Calculated properties

crystal & symmetry & case & theory & average DOS within approximately ±0.2 eV of the Fermi level [states/eV per atom] \\
\hline
tetragonal Ba2 Bi3 O2 Sr4 & I4/mmm & (101) slab, film 14.9 angstroms in thickness & SCAN+rVV10 & 0.571 \\
monoclinic Co1 Sc1 Si2 Zr1 & C2/m & - & LDA & 0.574 \\
tetragonal Ga1 Ru2 W1 & P4/mmm & (110) slab, film 6.3 angstroms in thickness & LDA & 0.916 \\
hexagonal La3 Pt2 Rh1 Sn3 & P-62m & (10-10) slab, film 19.7 angstroms in thickness & MS-PBEl & 0.424 \\
monoclinic Ca2 In1 Pt2 & C2/c & - & HSE06 & 0.298 \\
tetragonal Ir1 N2 Sr2 & I4/mmm & - & r²SCAN+SOC & 0.675 \\
RuRh2Pt6 & C2/m & (010) surface, 7.7 Å film & PBEsol & 1.565 \\
Ba2 S3 Y1 & - & slab model of the (010) surface, thickness t ≈ 13 Å (ordered-cell indices), Te substitution at the outermost S sites & HSE06 & 0.333 \\